strontium cadmium arsenide Sr$_{2}$CdAs$_{2}$ (Cmc2$_{1}$); r2SCAN meta-GGA; hole mass in the heaviest direction: 1.45 mₑ; density-of-states mass of the holes: 0.59 mₑ; holes' distance to the next band at their edge: 0.14 eV; holes' least distance to the next band, among the states near their edge: 0.09 eV; contrast between the electrons' and the holes' directions: 7.8; mean mass of the heavier carrier: 0.47 mₑ
mercuric molybdate (I4$_{1}$/a); r2SCAN meta-GGA; hole mass in the heaviest direction: 8.38 mₑ; holes' distance to the next band at their edge: 0.32 eV; electrons' least distance to the next band, among the states near their edge: 0.12 eV; holes' least distance to the next band, among the states near their edge: 0.00 eV
caesium silver antimony iodide (Fm$\bar{3}$m); r2SCAN+rVV10; hole mass in the heaviest direction: 0.32 mₑ; holes' distance to the next band at their edge: 0.90 eV; electrons' least distance to the next band, among the states near their edge: 2.36 eV; holes' least distance to the next band, among the states near their edge: 0.80 eV; mean mass of the heavier carrier: 0.32 mₑ
caesium silver bismuth bromide (I4/m); r2SCAN+rVV10; hole mass in the heaviest direction: 0.96 mₑ; holes' distance to the next band at their edge: 0.70 eV; electrons' least distance to the next band, among the states near their edge: 1.88 eV; holes' least distance to the next band, among the states near their edge: 0.58 eV; greatest mass of either carrier in any direction: 0.96 mₑ; greater of the two carriers' density-of-states masses: 0.91 mₑ
Tl$_{4}$GeO$_{4}$ (I4$_{1}$/a); r2SCAN meta-GGA; hole mass in the heaviest direction: 1.50 mₑ; holes' distance to the next band at their edge: 0.89 eV; electrons' least distance to the next band, among the states near their edge: 0.05 eV; holes' least distance to the next band, among the states near their edge: 0.53 eV; distance from the electrons' edge to the other spin's: 0.00 eV; distance from the holes' edge to the other spin's: 0.00 eV
cadmium tetraiodomercurate(II) (P$\bar{4}$m2); r2SCAN meta-GGA; hole mass in the heaviest direction: 1.69 mₑ; holes' distance to the next band at their edge: 0.00 eV; electrons' least distance to the next band, among the states near their edge: 1.32 eV; holes' least distance to the next band, among the states near their edge: 0.00 eV; distance from the electrons' edge to the other spin's: 0.00 eV; distance from the holes' edge to the other spin's: 0.00 eV
Hg2MoO4 (Cmcm); r2SCAN meta-GGA; hole mass in the heaviest direction: 2.13 mₑ; holes' distance to the next band at their edge: 0.72 eV; electrons' least distance to the next band, among the states near their edge: 0.80 eV; holes' least distance to the next band, among the states near their edge: 0.57 eV; distance from the electrons' edge to the other spin's: 0.00 eV; distance from the holes' edge to the other spin's: 0.00 eV
cesium thallium chloride CsTlCl$_{2}$ (Pm); r2SCAN meta-GGA; hole mass in the heaviest direction: 1.485 mₑ; holes' distance to the next band at their edge: 1.21 eV; mean mass of the heavier carrier: 0.78 mₑ; ratio of the heavier carrier's mean mass to the lighter one's: 1.36
barium indium telluride BaIn$_{2}$Te$_{4}$ (I$\bar{4}$); r2SCAN+rVV10; hole mass in the heaviest direction: 1.22 mₑ; holes' distance to the next band at their edge: 0.44 eV; electrons' least distance to the next band, among the states near their edge: 1.29 eV; holes' least distance to the next band, among the states near their edge: 0.34 eV
rosiaite-type calcium metaantimonate; r2SCAN+rVV10; hole mass in the heaviest direction: 8.48 mₑ; holes' distance to the next band at their edge: 0.53 eV; electrons' least distance to the next band, among the states near their edge: 2.93 eV; holes' least distance to the next band, among the states near their edge: 0.14 eV
lithium gold sulfide Li$_{3}$AuS$_{2}$ (P4$_{2}$/mcm); r2SCAN+rVV10; hole mass in the heaviest direction: 1.27 mₑ; holes' distance to the next band at their edge: 0.65 eV; electrons' least distance to the next band, among the states near their edge: 0.00 eV; holes' least distance to the next band, among the states near their edge: 0.58 eV
potassium chromium thorium sulfide KCrThS$_{4}$ (I4mm); r2SCAN+rVV10; hole mass in the heaviest direction: 5.65 mₑ; holes' distance to the next band at their edge: 0.00 eV; electrons' least distance to the next band, among the states near their edge: 0.08 eV; holes' least distance to the next band, among the states near their edge: 0.00 eV